We ran a tunnelling model on r2SCAN (VASP, relaxed, force limit: 0.01) on substitutional As on Si site 1 of plane 1, with 4 Si nearest neighbors, in sample 4 of an amorphous Y$_{0.33}$Si$_{0.67}$ contact to Si and found that its log10 of the specific contact resistance in Ω cm² is -9.19.

We ran a tunnelling model on r2SCAN (VASP, relaxed, spin orbit: False) on substitutional Sb on Si site 4 of plane 3, with 4 Si nearest neighbors, in sample 14 of an amorphous Ti$_{0.50}$Si$_{0.50}$ contact to Si and found that its log10 of the specific contact resistance in Ω cm² is -9.33.

We ran a tunnelling model on HSE06+SOC on P_Si at the a-Ti$_{0.50}$(Si,Ge)0.50/Si$_{0.5}$Ge$_{0.5}$ contact (sample 9, plane 3, site 2, neighbours: 2 Ge, 2 Si) and found that its log10 of the specific contact resistance in Ω cm² is -9.38.

We ran a tunnelling model on HSE06+SOC on Si$_{0.5}$Ge$_{0.5}$ contacted by amorphous Ti$_{0.50}$(Si,Ge)0.50 (wide sample 1) with the Si atom at site 1 of plane 3 (first neighbours: 2 Ge, 2 Si) replaced by In and found that its log10 of the specific contact resistance in Ω cm² is -9.20.